Simulation summary

Calculations on AlNi8P2 (No. 71) with r2SCAN yield a DOS at EF of 0.53 per eV per atom.
With r2SCAN, we obtain for In4Rh2Ti5 (No. 55) a DOS at EF of 0.48 per eV per atom.
Calculations on PdSb3Se6 (No. 11) with r2SCAN+rVV10 yield a DOS at EF of 0.23 per eV per atom.
With r2SCAN, we obtain for BaMnIrP2 (I-4m2) a DOS at EF of 0.29 per eV per atom.
With r2SCAN, we obtain for Ru2NbTa6 (No. 12) a DOS at EF of 0.60 per eV per atom.
With r2SCAN, we obtain for Sc2Zn3Al (Fmmm) a DOS at EF of 0.53 per eV per atom.
With r2SCAN, we obtain for Ni3Y2 (No. 64) a DOS at EF of 0.64 per eV per atom.
With r2SCAN, we obtain for Ni4Ca2Ge3P (No. 115) a DOS at EF of 0.51 per eV per atom.
Calculations on Ga4Ir2Ba3 (No. 12) with r2SCAN yield a DOS at EF of 0.60 per eV per atom.
With r2SCAN+rVV10, we obtain for Zr2NaAsTe2 (No. 166) a DOS at EF of 0.30 per eV per atom.
With r2SCAN+rVV10, we obtain for KLiSe2 (I-42d) a DOS at EF of 0.14 per eV per atom.
With r2SCAN, we obtain for Pd12FeY3 (No. 123) a DOS at EF of 0.49 per eV per atom.
Calculations on MoNbTa (No. 42) with r2SCAN yield a DOS at EF of 0.86 per eV per atom.
Calculations on YAuAl4Ge2 (R-3m) with r2SCAN yield a DOS at EF of 0.18 per eV per atom.
Calculations on ZnRh9Ti2 (No. 123) with r2SCAN yield a DOS at EF of 0.96 per eV per atom.
With r2SCAN, we obtain for ScY5P6 (No. 12) a DOS at EF of 0.079 per eV per atom.